DFT results

ScAuAl in P-62c by r²SCAN → elastic stiffness constant C$_{11}$ 189 GPa, elastic stiffness constant C$_{12}$ 64.0 GPa, elastic stiffness constant C$_{13}$ 107 GPa, elastic stiffness constant C$_{33}$ 115 GPa, elastic stiffness constant C$_{44}$ 84.1 GPa
Zr-Ni-Sn compound Zr$_{2}$Ni$_{3}$Sn$_{2}$ in R3m by r²SCAN → d$_{NN}$(Zr–Ni) 2.61 Å, d$_{NN}$(Ni–Sn) 2.65 Å
β-BaHf(PO$_{4}$)$_{2}$ by r²SCAN → valence-band hole effective mass within the ab plane 8.0 m0, effective mass of holes in the c direction 4.7 m0
Cs2Sn3Sb2S10 in P21/c by r²SCAN+rVV10 → volume per atom 28.9 Å³/atom
Ca$_{2}$TaMoO$_{6}$ (calcium tantalum molybdenum oxide) in P2$_{1}$/c by r²SCAN+U → heat of formation -3.10 eV/atom
NaCu(SO4)F in C2/c by r²SCAN+U → Cu 3d orbital occupancy per atom 9.1, centre of gravity of the occupied Cu 3d states with respect to the top of the valence band -3.14 eV, S 3p orbital occupancy per atom 1.2, centre of gravity of the occupied S 3p states with respect to the top of the valence band -6.21 eV, O 2p orbital occupancy per atom 4.9, centre of gravity of the occupied O 2p states with respect to the top of the valence band -2.95 eV
As2 C4 F16 N2 S6 in P$\bar{1}$ by r²SCAN+rVV10 → m$_{e}$* 3.80 m0
As1 Ni1 O4 in I4$_{1}$md by r²SCAN+U → valence-band effective DOS at 300 K 1.3e+20 cm⁻³, spacing between the uppermost valence band and the next one of like spin 0.36 eV, energy separation between the spin-up and spin-down valence-band maxima 0.42 eV
galenobismutite (PbBi$_{2}$S$_{4}$) by r²SCAN+rVV10 → energy separation between the two highest valence bands 0.00 eV
MgS (magnesium sulfide) in P6$_{3}$/m by r²SCAN+rVV10 → mean Bader effective charge Q$_{B}$ of Mg 1.68 e, mean Bader effective charge Q$_{B}$ of S -1.68 e
FeNb$_{3}$Se$_{10}$ (iron niobium selenide) in Pm by r²SCAN+rVV10 → ⟨V$_{Bader}$⟩(Fe) 11.3 Å³, ⟨V$_{Bader}$⟩(Nb) 13.0 Å³, ⟨V$_{Bader}$⟩(Se) 25.9 Å³
Mo-Cr-Pt compound MoCr$_{4}$Pt in F$\bar{4}$3m by r²SCAN → heat of formation 0.15 eV/atom